DFT results

According to WC, Hg2Mg2Sr [I4/mmm] has a density of states within about 0.2 eV of the Fermi energy of 0.546 states/eV per atom.
At the DFT (PBEsol) level, BiInZr4 [Cmmm] ((100)-plane biaxial strain: +2%) shows a density of states within about 0.2 eV of the Fermi energy of 0.783 states/eV per atom, an E_strain of 9.624 meV atom⁻¹ and an average of the two in-plane principal stresses (tension taken as positive) of 3.384 GPa.
At the DFT (r2SCAN) level, CrNb4 [I4/m] (using the TaNb4 cell parameters) shows a density of states within about 0.2 eV of the Fermi energy of 1.348 states/eV per atom.
At the rMS-RPBEl level, Ag2CuAl5 [Cmmm] shows a density of states within about 0.2 eV of the Fermi energy of 0.332 states/eV per atom.
At the WC level, Al3Se2Te2 [C2/m] ((100)-plane biaxial strain: -0.75%) shows a density of states within about 0.2 eV of the Fermi energy of 0.210 states/eV per atom, an E_strain of 0.869 meV atom⁻¹ and an average of the two in-plane principal stresses (tension taken as positive) of -0.817 GPa.
At the r2SCAN+SOC level, Cu2F6Mg [P-31m] shows a density of states within about 0.2 eV of the Fermi energy of 1.016 states/eV per atom, a maximum site-projected spin moment of 0.771 μB and a max. abs. orbital moment on a single atom of 0.082 μB.
According to DFT (PBEsol), Sr2ScRuO6 [C2/m] has a density of states within about 0.2 eV of the Fermi energy of 0.234 states/eV per atom and a spin polarization near the Fermi level of 43.70 %.
According to r2SCAN+D3(BJ), Nb2PtS6 [C2/m] (remark: doubtful: differences from other cells or methods may come from unequal k-meshes, smearings or other settings) has a density of states within about 0.2 eV of the Fermi energy of 0.460 states/eV per atom.
According to DFT (PBEsol), Ga4V5 [I4/mmm] has a density of states within about 0.2 eV of the Fermi energy of 0.525 states/eV per atom.
At the DFT (PBEsol) level, B2Co4Nb [Cmmm] (ferromagnetically ordered) shows a density of states within about 0.2 eV of the Fermi energy of 1.024 states/eV per atom, a spin polarization near the Fermi level of -16.14 % and a maximum site-projected spin moment of 0.634 μB.
According to DFT-LDA, Cd3SeTe2 [I4/mmm] (at 3 gigapascals) has a density of states within about 0.2 eV of the Fermi energy of 0.386 states/eV per atom.
According to hybrid DFT (HSE06), HfNiSi4Ta2 [Pmm2] (at 3 gigapascals) has a density of states within about 0.2 eV of the Fermi energy of 0.251 states/eV per atom.